Calculated properties

Compound & Space group & Case & Functional & Remark & Result \\
\hline
MoCs$_2$OF$_5$ & - & (100)-cut slab, approx. thickness: 10 Å, orientation: {110} (parent cubic basis), substitution: Br for outermost F & HSE12 & - & computed E$_g$ 3.0 eV \\
rhombohedral PtSnTiS$_6$ & R3 & two-dimensional structure, 3 monolayers & HSE06+D3 & doubtful: the cells may differ in a second way, such as a distortion that only some of them made, so their differences needn't come from the stated change & conduction band minimum below the vacuum level 5.3 eV \\